{"compound": "Sr3B2N4", "space_group": "Pm-3m", "system": "CB electrons", "method": "HSE06+SOC", "Seebeck coefficient α for a doping density of 1e+18/cm³ at 900 K [μV/K]": -515, "Seebeck coefficient α for a doping density of 1e+19/cm³ at 900 K [μV/K]": -319, "Seebeck coefficient α for a doping density of 1e+20/cm³ at 900 K [μV/K]": -141}
{"compound": "YPtIn", "space_group": "P-62m", "method": "r2SCAN", "plasma frequency [eV]": 4.0, "root-mean-square Fermi velocity [×10⁶ m/s]": 0.38, "DOS at E_F summed over both spin channels [per eV per atom]": 0.89, "Eliashberg coupling constant λ": 0.66, "electron–phonon transport coupling constant λ_tr": 0.62, "phonon energy at which the cumulative transport electron-phonon coupling reaches half its total [meV]": 13}